First-principles data

Task: estimate the PBEsol result for orthorhombic TiTaO4 (Cmmm, No. 65).
Answer: atomic volume 11.1 Å³ per atom

Q: What does r2SCAN give for 2H-Au (+1.6% equibiaxial strain in (11-20), other strain components zero) (remark: doubtful)?
A: The mean density of states in a window of roughly ±0.2 eV centred on E_F is 0.290 states/eV per atom.

Q: What does PBE give for rhombohedral Pt3CuAl4 (R3, No. 146)?
A: The mean density of states in a window of roughly ±0.2 eV centred on E_F is 0.237 states/eV per atom.

Task: estimate the PBEsol result for a sheet of NaGaSeTe (on the lattice of InGaSeTe) (remark: doubtful).
Answer: WF 4.67 eV

Q: What does CHGNet 0.3.0 (machine-learned potential) give for orthorhombic Ag2Co2AlGaO6 (Pmm2, No. 25) (+2.4% equibiaxial strain in (001), other strain components zero) (remark: not the ground state; doubtful: it relaxed to a cell whose proportions differ from the given one's by over 8%)?
A: The ΔE vs. the undeformed cell is 10.30 meV per atom and the average in-plane stress (tensile positive) is 5.387 GPa.

Q: What does HSE03 give for trigonal MgCdZnO3 (P3m1, No. 156)?
A: The calculated E_gap is 1.80 eV.

Task: estimate the SevenNet-0 (machine-learned potential) result for orthorhombic ReFeCoNi (Pmmm, No. 47) (remark: not the ground state; without LO-TO splitting).
Answer: highest-frequency Γ mode without LO–TO splitting 231 1/cm

Task: estimate the PBEsol result for tetragonal PbTiO3 (P4mm, No. 99) (ε_biax = -1% in the (110) plane).
Answer: lowest zone-center optical phonon frequency (negative if imaginary) 84.83 1/cm, mean high-frequency relative permittivity 7.319 and zero-frequency electronic refractive index (directional average) 2.705
In the lab, unstrained PbTiO3 (P4mm) shows an electronic permittivity of 7 (300 K) and a refractive index of 2.668 (ceramic, at 633 nm).